DFT results

When interstitial O in zinc-blende gallium(III) phosphide (space group F4̄3m, no. 216) (zero net charge) is calculated with DFT (r2SCAN) (remark: rough, as an atom is too loosely held to be harmonic), the k_stretch(O–P) for the nearest P is 31.2 eV/Å², the k_stretch(O–Ga) for the nearest Ga is 14.9 eV/Å², the k_stretch(O–Ga) for the 2nd closest Ga atom to O is 0.8 eV/Å², the k_stretch(O–P) for the 2nd closest P atom to O is 1.8 eV/Å² and the spring constant for stretching between oxygen and the 3rd closest phosphorus atom is 1.7 eV/Å².